formula; space group; case; theory; remark; result
RhCu5; Cmmm; -; DFT-PBEsol; -; N(E) within ~0.4 eV of EF 0.570 states/eV per atom
Mg3IrAu2; P4/mmm; Cd substituting for Mg (next to 4 Au, 4 Ir and 6 Mg), 1 in 12; BEEF-vdW; -; N(E) within ~0.4 eV of EF 0.312 states/eV per atom
Ba4PtPd2; I-42d; -; vdW-DF-cx; -; N(E) within ~0.4 eV of EF 0.511 states/eV per atom
NiGa15Co16; Fm-3m; -; rev-vdW-DF2; -; N(E) within ~0.4 eV of EF 0.663 states/eV per atom
CoSrGe2; R-3m; neutral Ge monovacancy, 32-atom supercell; r2SCAN+rVV10; -; "N(E) within ~0.4 eV of EF 0.528 states/eV per atom; spin polarization near the Fermi level -39.63 %; maximum local spin moment 1.188 μB"
Al3Nb2Hf4C3; C2/c; neutral interstitial H atom, 24-atom supercell; optB88-vdW; -; N(E) within ~0.4 eV of EF 0.314 states/eV per atom
Ni6CoRuSi8; Pm; Al substituting for Si (site 7 of 8), substitution level 1/16; HSE12s; -; N(E) within ~0.4 eV of EF 0.163 states/eV per atom
Al3IrSc4; Pmmm; -; DFT-PBEsol; -; N(E) within ~0.4 eV of EF 0.432 states/eV per atom
Pd6Au5Ag; P2/m; -; HSE12s; -; N(E) within ~0.4 eV of EF 0.387 states/eV per atom
Co8Rh; I4/mmm; neutral Co monovacancy (next to 10 Co and 2 Rh), 27-atom supercell; DFT-PBEsol; -; "N(E) within ~0.4 eV of EF 1.197 states/eV per atom; spin polarization near the Fermi level -49.57 %; net spin magnetic moment per cell 41.32 μB; maximum local spin moment 1.828 μB"
Co7Ru5; P3m1; -; DFT-HSE06; -; "N(E) within ~0.4 eV of EF 0.491 states/eV per atom; spin polarization near the Fermi level -5.02 %; maximum local spin moment 2.264 μB"
GaAg2Ba4; R-3m; Pt substituting for Ag, substitution level 1/8; r2SCAN+SOC; -; N(E) within ~0.4 eV of EF 0.752 states/eV per atom
In6SrBa4; P-6m2; -; r2SCAN+rVV10; -; N(E) within ~0.4 eV of EF 0.645 states/eV per atom
TaBSe; R-3m; -; optB88-vdW; -; N(E) within ~0.4 eV of EF 0.199 states/eV per atom
beta-tungsten monoboride; -; Re substituting for W, substitution level 1/14; DFT-HSE06; -; N(E) within ~0.4 eV of EF 0.303 states/eV per atom
TaTi3C4; Cmmm; neutral C vacancy (next to 2 Ta and 4 Ti), 32-atom cell; HISS; -; N(E) within ~0.4 eV of EF 0.157 states/eV per atom
Ti3CAsN; P-3m1; -; BEEF-vdW; -; N(E) within ~0.4 eV of EF 0.400 states/eV per atom
Zr3CoAl3Sn2; P31m; -; r2SCAN+rVV10; -; "N(E) within ~0.4 eV of EF 0.411 states/eV per atom; spin polarization near the Fermi level -3.28 %; maximum local spin moment 1.081 μB"
MoNb5C3N3; P3m1; -; DFT-PBEsol; -; N(E) within ~0.4 eV of EF 0.376 states/eV per atom
CoZr3Hf3Sb2; P-62m; -; DFT-r2SCAN; -; N(E) within ~0.4 eV of EF 0.748 states/eV per atom
NiAs-type titanium monoselenide; -; Y substituting for Ti, substitution level 1/18; DFT-r2SCAN; -; N(E) within ~0.4 eV of EF 0.707 states/eV per atom
Al3Ru6TaTi2; P-3m1; neutral Ti monovacancy, 36-atom supercell; SCAN+rVV10; -; N(E) within ~0.4 eV of EF 0.636 states/eV per atom
Cu3SbSe4; I-42m; Pt substituting for Sb, 1 in 4; OFR2; -; N(E) within ~0.4 eV of EF 0.430 states/eV per atom
Fe2CrCSn; P4/mmm; neutral antisite Fe on the Cr sublattice, 30-atom supercell; DFT-PBEsol; doubtful; "N(E) within ~0.4 eV of EF 0.958 states/eV per atom; spin polarization near the Fermi level -15.75 %; net spin magnetic moment per cell 13.06 μB; maximum local spin moment 1.103 μB"
Sn3Si5; P3m1; -; DFT-r2SCAN; doubtful; N(E) within ~0.4 eV of EF 0.151 states/eV per atom
Os2GdSi2; I4/mmm; Mo substituting for Os, substitution level 1/10; DFT-PBEsol; -; "N(E) within ~0.4 eV of EF 0.634 states/eV per atom; spin polarization near the Fermi level -7.19 %; net spin magnetic moment per cell 35.25 μB; maximum local spin moment 6.999 μB"
Ga6N5Sb; Pm; -; DFT-PBEsol; -; N(E) within ~0.4 eV of EF 0.125 states/eV per atom
Fe2Si (diiron silicide); P-3m1; Cr substituting for Fe (next to 3 Fe and 5 Si), substitution level 1/24; DFT-r2SCAN; doubtful; "N(E) within ~0.4 eV of EF 0.450 states/eV per atom; spin polarization near the Fermi level 41.22 %; net spin magnetic moment per cell 22.05 μB; maximum local spin moment 2.781 μB"
VTi2O6; C222; Cr substituting for vanadium, substitution level 1/4; DFT-PBEsol; -; "N(E) within ~0.4 eV of EF 0.317 states/eV per atom; spin polarization near the Fermi level 62.48 %; net spin magnetic moment per cell 4.998 μB; maximum local spin moment 1.505 μB"
PdPb3O4; I4/mmm; -; WC; -; N(E) within ~0.4 eV of EF 0.076 states/eV per atom
Ti2GeN; P63/mmc; -; WC; -; N(E) within ~0.4 eV of EF 0.531 states/eV per atom
AlB2-type YB2; P6/mmm; Sr substituting for Y, 1 in 8; DFT-PBEsol; -; N(E) within ~0.4 eV of EF 0.387 states/eV per atom